DFT results

NbB3 (P6_3/mmc) was studied in DFT (r2SCAN), where its density equals 5.25 g/cm3, its energy of cohesion equals 6.69 eV per atom and its total density of states (TDOS) at E_F equals 0.392 per eV per atom. Within r2SCAN+D3, YAgTe2 (R3m) is found to have a density of 5.93 g/cm3 and an energy relative to competing phases of 24 meV/atom. Experiment gives YAgTe2 (trigonal, CuScS2 type, P3m1) a density of 6.6 g/cm³ (X-ray). Within DFT (r2SCAN), AgF3 (C2221) is found to have a density of 4.88 g/cm3, an energy relative to competing phases of 28 meV/atom and an energy of cohesion of 2.51 eV per atom. MoBr3 (molybdenum(III) bromide) (P-62m) was studied in r2SCAN+rVV10, where its density equals 4.86 g/cm3 and its energy of cohesion equals 3.38 eV per atom. In experiments on MoBr3 (hexagonal, P63/mcm), the density is 4.89 g/cm³ (298 K). NiLi2Si (F-43m) was studied in DFT (PBE), where its density equals 3.60 g/cm3, its energy relative to competing phases equals 14 meV/atom, its energy of cohesion equals 3.50 eV per atom and its total density of states (TDOS) at E_F equals 0.42 per eV per atom. Within r2SCAN+rVV10, TcVBr6 (R3) is found to have a density of 4.88 g/cm3 and an energy of cohesion of 3.44 eV per atom. Within r2SCAN+U, Ba2Co2O5 (Pmma) is found to have a density of 5.35 g/cm3. Within r2SCAN+U, Mn2NiLiF7 (P-1) is found to have a density of 3.96 g/cm3 and an energy relative to competing phases of 25 meV/atom.